When tetragonal Ti₅W (P4/mmm, no. 123) is calculated with DFT-r2SCAN, the atomic volume is 17.0 Å^3/atom.
When rhombohedral FrPtF₆ (R-3m, no. 166) is calculated with HSE03 (remark: doubtful: the cell isn't fully relaxed), the atomic volume is 20.5 Å^3/atom.